First-principles data

We ran r2SCAN meta-GGA on an O dangling bond (backed by one Si) with added CH3 near the interface of SiO2 on the polar faces of 4H-SiC (3.3 Å into the amorphous SiO2 from interface 1, the Si face, (0001), of 4H-SiC against SiO2) (remark: one site in one model; the site was built around H, so may be tight; a lower structure may be missing; not checked against measurements) and found that its passivation reaction energy (negative if exothermic) exchanging atoms with graphite and H2 molecules (Fermi level at mid-gap of 4H-SiC) is -1.35 eV and its passivation ΔE (exothermic negative) for reaction with CH4 giving off 1/2 H2, Fermi level at gap center of 4H-SiC is -0.11 eV.
When Zn diffusion along the Σ3(112)[1-10] symmetric tilt GB in fcc Rh is calculated with RPBE (remark: the same calculation in r2SCAN missed its lab check), the migration barrier of the Zn_Rh–V_Rh complex in the [1-10] direction is 0.94 eV, the migration barrier of the Zn_Rh–V_Rh complex in the [11-1] direction is 0.96 eV and the barrier to zinc migration by an interstitial or interstitialcy mechanism along [1-10] is 0.80 eV.
When an O atom (neighbours Ga at 1.86 Å (which has 4 O), Zn at 1.92 Å (4 O), Zn at 2.05 Å (5 O); 2.64 Å from the defect) at an O vacancy with one H 2.7 Å away (charge -1; as H on metal; the missing O was bonded to 1 In, 1 Ga and 1 Zn; the metals nearest to the vacant site are Zn at 1.8 Å, In at 1.8 Å, In at 2.8 Å, In at 2.9 Å and Ga at 3.1 Å) in amorphous InGaZnO_x (In/Ga/Zn molar ratio 4/2/3) is calculated with r2SCAN ΔSCF (remark: not checked against measurements; a learned potential made the glass; metals trap two of the electrons, and in HSE06 such forms are almost never as stable as charge +1; without the cell's charged background, about 0.2 eV higher per unit of positive charge), the core-electron binding energy shift ΔCEBE of O 1s from the O mean in the defect-free film is -0.38 eV.
We ran r2SCAN meta-GGA on (N_O + H) near the a-SiO2/a-InGaZnO4 interface (model 2) (1.5 Å into the amorphous InGaZnO4 from interface 1) (remark: one site in one model; includes a wider rearrangement of the stack; a lower state of another sort isn't counted; an unsure charge correction; the passivant doesn't stay bonded at the defect; a nearby site is lower; its depth differs with its charge; not checked against measurements) and found that its hydrogen binding energy with respect to interstitial H 5.0 Å into amorphous InGaZnO4 (positive = bound), Fermi level at the valence-band maximum of amorphous InGaZnO4 is -0.18 eV.
We ran r2SCAN meta-GGA on Pd on Ga's site in CuAu-I ordered InGaAs2 (space group P-4m2) (In and Ga in alternate (001) planes (the real alloy is mostly random), charge -1, atom: As with 1 Ga at 2.42 Å, 1 Pd at 2.44 Å and 2 In at 2.63 Å, 2.4 Å from the defect) and found that its ground-state partial charge on arsenic from Bader analysis is -0.48 e and its shift in the QTAIM atomic charge of As from its value in the defect-free crystal is 0.21 e.
When I-covered Ru(0001) at a coverage of 1.3 I atoms/nm², starting from the clean surface (0.76 nm² cell) is calculated with r2SCAN+rVV10 (remark: from a provisional projection), the average I-Ru ICOHP for added I at an fcc hollow site bonded to 3 Ru is -1.84 eV and the I–Ru bond order ⟨ICOBI⟩ for added I with 3-fold Ru coordination in an fcc hollow is 0.33.
When a Br-for-O substitution in monoclinic HfO2 (charge 0, spin 1/2, on the O site with 3 Hf at a mean 2.08 Å, about C1 symmetry, nucleus: Hf with 7 O at 2.05 to 2.26 Å, 5.48 Å from the atom with the most spin) is calculated with DD-PBE0 on HSE06 geometries (remark: hardly checked against measurements for such a metal; the orbital term is left out, and may be large; the isotropic part lacks core polarization), the ¹⁷⁷Hf Fermi contact hyperfine interaction is 11.8 MHz and the ¹⁷⁷Hf dipolar HFC A_dip (A∥ = A_iso + 2A_dip) is -0.28 MHz.
When the Si interstitial in alpha-As2Te3 (space group C2/m) is calculated with HSE06 hybrid DFT (remark: the guest may have taken a host atom's site), the minimum Si–As interatomic distance in charge state +2 is 2.39 angstrom.